Calculated properties

RbScGeBr6 (P312) was studied in r²SCAN+rVV10, where its average Rb Bader charge equals 0.86 e, its average Sc Bader charge equals 1.92 e, its average Ge Bader charge equals 1.04 e and its average Br Bader charge equals -0.64 e.
ordered LaNi<sub>2</sub>As<sub>1.5</sub>P<sub>0.5</sub> (P-4m2) was studied in r2SCAN, where its elastic constant C<sub>11</sub> equals 203 GPa, its elastic constant C<sub>12</sub> equals 86.7 GPa, its elastic constant C<sub>13</sub> equals 88.0 GPa, its elastic constant C<sub>33</sub> equals 203 GPa, its elastic constant C<sub>44</sub> equals 72.6 GPa and its elastic constant C<sub>66</sub> equals 49.9 GPa.
Within r²SCAN+rVV10, CaBi<sub>2</sub>Te<sub>4</sub> (R-3m) is found to have a V/N of 34.4 Å³/atom.
TiMnAs<sub>2</sub> (P-3m1) was studied in r2SCAN (remark: metallic, and in good metals electrons carry most of the heat), where its electronic thermal conductivity at 300 K from the Wiedemann–Franz law (PBEsol) equals 22 W/mK, its Pugh's ductility index (B/G) equals 1.43, its speed of sound (longitudinal) equals 5.37 km/s, its transverse acoustic velocity equals 3.23 km/s, its mean sound speed equals 3.57 km/s, its Θ<sub>D</sub> equals 410 K and its amorphous limit of the lattice thermal conductivity equals 0.98 W/mK.
Ba<sub>4</sub>PtCu<sub>3</sub> (Pmm2) was studied in r2SCAN, where its V/N equals 32.0 Å³/atom.
Within r2SCAN, Li<sub>3</sub>AuSe<sub>2</sub> (Ibam) is found to have an effective mass of holes in the c direction of 0.63 m0, a m<sub>h</sub>* along b of 0.85 m0 and an a-axis hole effective mass of 0.90 m0.
Within HSE06, RbNa<sub>2</sub>Cu<sub>3</sub>P<sub>2</sub> (R-3m) is found to have a calculated E<sub>g</sub> (direct) of 1.31 eV and a calculated E<sub>gap</sub> with SO coupling of 1.29 eV.
Within r²SCAN+rVV10, Cs<sub>2</sub>PuBr<sub>4</sub>Cl<sub>2</sub> (C2/m) is found to have an electron DOS effective mass of 15 m0, a N<sub>c</sub> at 300 K of 1.5e+21 cm^-3, a separation between the lowest conduction band and the next one of the same spin of 0.24 eV, an effective hole mass of 4.8 m0, a density of states effective mass of holes of 7.1 m0 and an effective density of states for holes at T = 300 K of 4.8e+20 cm^-3.
NbNiRuPt (Pmmm) was studied in r2SCAN, where its average volume of niobium atoms by Bader partitioning equals 11.9 Å³, its average volume of nickel atoms by Bader partitioning equals 11.3 Å³, its average volume of ruthenium atoms by Bader partitioning equals 15.3 Å³ and its average volume of platinum atoms by Bader partitioning equals 17.9 Å³.
Within r²SCAN+rVV10, TlAgScCl5 (C2/c) is found to have a Cl 3p orbital occupancy per atom of 5.5 and a Cl 3p-band center vs. VBM (occupied states) of -2.36 eV.
Within r2SCAN, Hf<sub>3</sub>Ir<sub>2</sub>CuAl<sub>3</sub> (P-62m) is found to have an incompressibility of 170 GPa.
Fe<sub>4</sub>Ir<sub>2</sub>GaSi (P-4m2) was studied in r2SCAN, where its spectral reflectance R(λ) at 450 nm equals 45 %, its spectral reflectance R(λ) at 550 nm equals 60 %, its spectral reflectance R(λ) at 633 nm equals 62 % and its spectral reflectance R(λ) at 650 nm equals 61 %.
Within r2SCAN, SrEuTcH6 (F-43m) is found to have an enthalpy of formation of -0.55 eV/atom.
Within r2SCAN, Sc2Ir5GeB2 (P4/mbm) is found to have an optical absorption per unit volume of a small spherical particle in water between 400 and 700 nm of 10 μm²/μm³ and an optical absorption per unit volume of a small spherical particle in water between 700 and 1350 nm of 5.1 μm²/μm³.
CsLiCeCl6 (P-31c) was studied in r²SCAN+rVV10, where its Cl NQCC (absolute value) equals 6.66 MHz and its highest zero-field quadrupole resonance frequency of the Cl nuclei equals 3.53 MHz.
TaF<sub>5</sub> (Cc) was studied in r²SCAN+rVV10 shifted to the HSE06 gap, where its n(0) equals 1.58, its high-frequency dielectric constant equals 2.50, its n(589 nm) equals 1.59, its Δn(λ → ∞) equals 0.082, its birefringence at 589 nm equals 0.087 and its V-number equals 64.
Pd<sub>8</sub>Pt<sub>2</sub>Ge (C2/m) was studied in HSE06, where its calculated band-gap energy equals 0.00 eV.
RuRhPt6 (C2/m) was studied in r2SCAN, where its elastic constant C<sub>46</sub> equals -3.7 GPa.
NaInPo2 (I4/mcm) was studied in r²SCAN shifted to the HSE06 gap+SOC, where its calculated excess of the optical onset over the energy gap equals 0.46 eV, its direct absorption edge (α = 10 μm⁻¹) equals 1.49 eV, its optical absorption coefficient for vertical transitions at a wavelength of 589 nm equals 31 per μm and its ideal solar cell efficiency η (thickness L = 0.5 μm, direct absorption) equals 8.0 %.
RaTc<sub>2</sub>O<sub>8</sub> (C2/m) was studied in HSE06, where its calculated E<sub>g</sub> (direct) equals 4.79 eV, its calculated E<sub>gap</sub> with SO coupling equals 4.65 eV and its calculated minimum direct band gap with spin-orbit coupling equals 4.79 eV.
Within r²SCAN+U, Pb2CeMnO6 (C2/m) is found to have an effective mass of holes at 11° to the bc-plane normal of 0.62 m0, a m<sub>h</sub>* (11° from c) of 0.82 m0 and a m<sub>h</sub>* along b of 1.0 m0.
Within r2SCAN, La<sub>2</sub>Zn<sub>2</sub>Al<sub>3</sub> (C2/m) is found to have an elastic constant C<sub>44</sub> of 30.2 GPa, an elastic constant C<sub>55</sub> of 39.1 GPa, an elastic constant C<sub>66</sub> of 61.1 GPa, an elastic constant C<sub>15</sub> of 12.6 GPa, an elastic constant C<sub>25</sub> of -9.7 GPa and an elastic constant C<sub>35</sub> of -18.8 GPa.
AgMn(SeO<sub>4</sub>)<sub>2</sub> (C2/m) was studied in r²SCAN shifted to the HSE06 gap, where its n(589 nm) at 16° from the b axis equals 2.26, its refractive index at 589 nm for light polarized at 31° to a equals 2.52 and its RI at 589 nm (32° from the c axis) equals 2.56.
Within r²SCAN+rVV10, NaAg<sub>2</sub>AuCl<sub>8</sub> (P2/m) is found to have a m<sub>h</sub>* along b of 3.6 m0, a hole eff. mass (14° from [10−1]) of 10 m0 and a hole eff. mass (6° from [101]) of 44 m0.
Within r²SCAN+rVV10, HfZrBiSb (P-3m1) is found to have a calculated E<sub>gap</sub> with SO coupling of 0.00 eV.
Bi<sub>2</sub>SnO<sub>5</sub> (Pnma) was studied in r2SCAN, where its enthalpy of formation equals -1.44 eV/atom.
Ti<sub>3</sub>MoZn<sub>2</sub> (Cmmm) was studied in r2SCAN, where its optical absorption per unit volume of a small spherical particle in water between 400 and 700 nm equals 11 μm²/μm³ and its optical absorption per unit volume of a small spherical particle in water between 700 and 1350 nm equals 4.4 μm²/μm³.
Within r²SCAN+U, LiNiAlF6 (P42nm) is found to have a Ni 3d orbital occupancy per atom of 8.1, a Ni 3d-band center vs. VBM (occupied states) of -1.35 eV, an Al 3p orbital occupancy per atom of 0.5, an Al 3p-band center vs. VBM (occupied states) of -4.25 eV, a F 2p orbital occupancy per atom of 5.7 and a F 2p-band center vs. VBM (occupied states) of -2.91 eV.
AuNbF<sub>10</sub> (P-1) was studied in r²SCAN+rVV10, where its electron DOS effective mass equals 10 m0, its N<sub>c</sub> at 300 K equals 8.5e+20 cm^-3, its CB1–CB2 separation equals 0.00 eV, its density of states effective mass of holes equals 27 m0, its effective density of states for holes at T = 300 K equals 3.6e+21 cm^-3 and its energy separation between the two highest valence bands equals 0.10 eV.
Within r²SCAN+U shifted to the HSE06 gap, LiVSi<sub>2</sub>O<sub>6</sub> pyroxene is found to have a RI at 589 nm (35° from the c axis) of 1.70, a refractive index for 589 nm light polarised parallel to the b-axis of 1.76 and a refractive index at 589 nm for light polarized at 15° to a of 1.77.
BaMnSi<sub>2</sub>S<sub>6</sub> (C2/c) was studied in r2SCAN, where its Pugh's ductility index (B/G) equals 1.86, its speed of sound (longitudinal) equals 5.15 km/s, its transverse acoustic velocity equals 2.88 km/s, its mean sound speed equals 3.21 km/s, its Θ<sub>D</sub> equals 337 K and its amorphous limit of the lattice thermal conductivity equals 0.76 W/mK.
ZrPd7 (I4/mmm) was studied in r2SCAN, where its enthalpy of formation equals -0.47 eV/atom.